Simulation summary

Compound & Space group & Case & Theory & Remark & Result \\
\hline
Sc2Ag3 & I4/mmm & neutral Sc-on-Ag antisite (next to 6 Ag and 8 Sc), 25-atom cell, Sc-rich & DFT-LDA & doubtful: it includes the strain energy of another functional's geometry & E$_{form}$ 0.36 eV \\
FeRu$_2$Sn$_3$ & Imma & - & MS-B86bl & doubtful: it includes the strain energy of another functional's geometry & enthalpy of formation -0.16 eV atom⁻¹ \\
Hf$_5$GaSb$_3$ & P6$_3$/mcm & Sb-site Bi, 1 in 12 & optB88-vdW & - & density of electronic states g(E) within roughly 0.4 eV on either side of the Fermi level 0.426 states/eV per atom \\
Zn2CdTe3 & Cmc21 & (100) surface, 19.7 Å film & bond-order (force field) & - & surface energy σ 0.71 J m⁻² \\
K$_3$ZnF$_6$ & I4/m & K-site Cs (8-fold site), 1 in 9 & HSE06 hybrid DFT & - & substitution energy 0.14 eV \\
MoPd$_6$Zn & P4/mmm & neutral Mo monovacancy, 32-atom cell, from the pure elements & PET-OMat-S (machine-learned potential) & - & E$_{form}$ 1.22 eV \\
(001) Pt$_2$Pd$_8$Sn surface & C2/m & 5.9 Å film & r2SCAN meta-GGA & - & surface energy σ 2.00 J m⁻² \\
Cu2ZnGaTe4 & I-42m & Co substituting for Cu, 1 in 8 & PBEsol+DMFT & - & largest persistent d-electron local moment in the paramagnet 1.899 Bohr magnetons; highest instantaneous on-site magnetic moment of the d electrons 1.999 Bohr magnetons \\